First-principles data

When Sc2NiPdGa4 intermetallic in Amm2, #38 is calculated with r2SCAN (remark: metallic, and in good metals electrons carry most of the heat), the bulk over shear modulus is 1.95, the longitudinal sound speed is 5.38 km/s, the transverse sound speed is 2.97 km/s, the mean sound speed is 3.31 km/s, the Debye temperature is 391 K and the minimum lattice thermal conductivity is 0.99 W/(m K). We ran r²SCAN+rVV10 on C6H6IKO4S in P21/c, #14 and found that its bulk over shear modulus is 1.92, its longitudinal sound speed is 3.06 km/s, its transverse sound speed is 1.69 km/s, its mean sound speed is 1.89 km/s, its Debye temperature is 241 K and its minimum lattice thermal conductivity is 0.66 W/(m K). We ran r²SCAN+rVV10 on CdInAsS in R3m, #160 and found that its bulk over shear modulus is 2.67, its longitudinal sound speed is 4.18 km/s, its transverse sound speed is 2.09 km/s, its mean sound speed is 2.35 km/s, its Debye temperature is 234 K and its minimum lattice thermal conductivity is 0.52 W/(m K). When K2HAsO4·6H2O in Cc, #9 is calculated with r2SCAN, the bulk over shear modulus is 2.84, the longitudinal sound speed is 4.25 km/s, the transverse sound speed is 2.08 km/s, the mean sound speed is 2.34 km/s, the Debye temperature is 319 K and the minimum lattice thermal conductivity is 0.98 W/(m K). When C30H30Dy2N2O16 in P-1, #2 is calculated with r²SCAN+rVV10, the bulk over shear modulus is 2.43, the longitudinal sound speed is 4.23 km/s, the transverse sound speed is 2.18 km/s, the mean sound speed is 2.44 km/s, the Debye temperature is 340 K and the minimum lattice thermal conductivity is 1.0 W/(m K). We ran r2SCAN on La2Rh4GeSi3 in P-4m2 (remark: metallic, and in good metals electrons carry most of the heat) and found that its bulk over shear modulus is 2.57, its longitudinal sound speed is 5.36 km/s, its transverse sound speed is 2.71 km/s, its mean sound speed is 3.04 km/s, its Debye temperature is 347 K and its minimum lattice thermal conductivity is 0.88 W/(m K). We ran r2SCAN on Ta3RhIr2 intermetallic in P4/mmm, #123 (remark: metallic, and in good metals electrons carry most of the heat) and found that its bulk over shear modulus is 2.67, its longitudinal sound speed is 4.83 km/s, its transverse sound speed is 2.42 km/s, its mean sound speed is 2.71 km/s, its Debye temperature is 322 K and its minimum lattice thermal conductivity is 0.86 W/(m K). When Ba4YMg5 in P4/mmm is calculated with r2SCAN (remark: metallic, and in good metals electrons carry most of the heat), the bulk over shear modulus is 1.52, the longitudinal sound speed is 3.38 km/s, the transverse sound speed is 2.00 km/s, the mean sound speed is 2.22 km/s, the Debye temperature is 196 K and the minimum lattice thermal conductivity is 0.36 W/(m K). When the strontium titanium oxide Sr2Ti7O16 in R-3, #148 is calculated with r2SCAN, the bulk over shear modulus is 2.26, the longitudinal sound speed is 8.34 km/s, the transverse sound speed is 4.40 km/s, the mean sound speed is 4.92 km/s, the Debye temperature is 665 K and the minimum lattice thermal conductivity is 2.0 W/(m K). We ran r2SCAN on CuNb2O6 (copper niobate) in P-1, #2 and found that its bulk over shear modulus is 2.08, its longitudinal sound speed is 5.92 km/s, its transverse sound speed is 3.21 km/s, its mean sound speed is 3.58 km/s, its Debye temperature is 460 K and its minimum lattice thermal conductivity is 1.3 W/(m K). When In2Te2S in Imm2, #44 is calculated with r²SCAN+rVV10, the bulk over shear modulus is 1.76, the longitudinal sound speed is 2.88 km/s, the transverse sound speed is 1.64 km/s, the mean sound speed is 1.82 km/s, the Debye temperature is 170 K and the minimum lattice thermal conductivity is 0.33 W/(m K). We ran r2SCAN on ScIn2 intermetallic in I41/amd, #141 (remark: metallic, and in good metals electrons carry most of the heat) and found that its bulk over shear modulus is 1.84, its longitudinal sound speed is 4.19 km/s, its transverse sound speed is 2.35 km/s, its mean sound speed is 2.62 km/s, its Debye temperature is 276 K and its minimum lattice thermal conductivity is 0.62 W/(m K).